LDA predicts that Sn dissolved in Cu at 200°C under +0.8 GPa (remark: positive pressure is hydrostatic tension) has a solute relaxation volume of 10.2 Å^3, an attempt frequency of 3.41 THz, an activation energy Ea of the impurity diffusion coefficient of 1.75 eV and a log10 impurity diffusivity [cm^2/s] of -20.67.

LDA gives Cd impurity in Ag at 400 °C a solute relaxation volume of 2.52 Å^3, an attempt frequency of 1.91 THz, an activation energy Ea of the impurity diffusion coefficient of 1.91 eV and a log10 impurity diffusivity [cm^2/s] of -16.12.

PBEsol predicts that Pb dissolved in Cu at 300°C under +1.5 GPa (remark: positive pressure is hydrostatic tension) has a solute relaxation volume of 13.5 Å^3 and an attempt frequency of 2.24 THz.